Calculated properties

r²SCAN+D3(BJ) run on OsLaNaH6 [F-43m, #216], magnesium dopant on a sodium site, 1 out of 8 finished: substitutional energy = 1.5 eV
HSE06 hybrid DFT run on CdSnSCl2 [Cmcm], O substituting for Cl, 1 in 12 (remark: doubtful: it includes the strain energy of another functional's geometry) finished: substitutional energy = 1.0 eV
PET-MAD-S 1.6 (machine-learned potential) run on Zn2LaBaSi2 [P-3m1, #164], gallium dopant on a zinc site, 1 out of 8 finished: substitutional energy = -0.2 eV
HSE06 hybrid DFT run on Cu2La2O5 [Pbam, #55], molybdenum dopant on a lanthanum site, 1 out of 8 (remark: doubtful: it includes the strain energy of another functional's geometry) finished: substitutional energy = 2.9 eV